{"formula": "Ni₅YSb₃", "sg": "Cmcm, no. 63", "xc": "r²SCAN", "interband ε2 at 3 eV": 12, "interband ε2 at 5 eV": 8.3}
{"formula": "Ca4TlPbN2", "sg": "Amm2", "xc": "r²SCAN", "ΔEf [eV per atom]": -0.8}
{"formula": "InPd₇As₂Te₂", "sg": "I4/mmm, no. 139", "xc": "r²SCAN", "calculated band gap with SOC [eV]": 0.00}
{"formula": "Ba₄NaGe₃S₁₀Cl", "sg": "P6₃, no. 173", "xc": "HSE06", "calculated electronic band gap [eV]": 3.0, "experiment": "band gap = 3.49 eV"}
{"formula": "Be₂WTa₂", "sg": "P4/mbm, no. 127", "xc": "r²SCAN", "shortest Be–Be bond length [Å]": 2.10, "shortest Ta–Be bond length [Å]": 2.47, "shortest W–Be bond length [Å]": 2.56}
{"formula": "EuAg4Sb2", "sg": "R-3m", "xc": "r²SCAN", "on-site magnetic moment m_Eu [μ_B]": 6.86}
{"formula": "Li₂N₂H₁₂B₂", "sg": "P2₁2₁2₁, no. 19", "xc": "r2SCAN+rVV10", "electron effective mass parallel to the layers [mₑ]": 1.6, "electron DOS mass mde [mₑ]": 3.5, "effective density of states in the conduction band at 300 K [cm⁻³]": 1.6e+20, "energy separation to the next conduction band [eV]": 0.00, "hole effective mass [mₑ]": 16, "hole effective mass parallel to the layers [mₑ]": 15}
{"formula": "Sc₆Ge₂SbTe₃", "sg": "C2/m, no. 12", "xc": "r²SCAN", "modulus of the antimony nuclear quadrupole coupling e²Qq/h [MHz]": 15.3, "maximum antimony nuclear quadrupole resonance (NQR) frequency [MHz]": 4.51}
{"formula": "Zr₂ScN₃", "sg": "Immm, no. 71", "xc": "r²SCAN", "modulus of the zirconium nuclear quadrupole coupling e²Qq/h [MHz]": 2.29, "maximum zirconium nuclear quadrupole resonance (NQR) frequency [MHz]": 0.660}
{"formula": "Sn₂Ni₄YCa", "sg": "P-6m2, no. 187", "xc": "r²SCAN", "Fermi-level DOS including spin-orbit effects [per eV per atom]": 0.62}
{"formula": "Lu₂PbTe₄", "sg": "P2/m, no. 10", "xc": "r2SCAN+rVV10", "hole band mass in a direction inclined at 6° to [100] [mₑ]": 0.24, "effective mass of holes in the b direction [mₑ]": 0.44, "hole effective mass at 6° from the normal to the ab plane [mₑ]": 4.4}
{"formula": "Mn₂YSr₃O₈", "sg": "Amm2, no. 38", "xc": "r2SCAN+U", "average Bader volume per Sr atom [Å^3]": 15.7, "average Bader volume per Y atom [Å^3]": 13.4, "average Bader volume per Mn atom [Å^3]": 6.9, "average Bader volume per O atom [Å^3]": 13.2}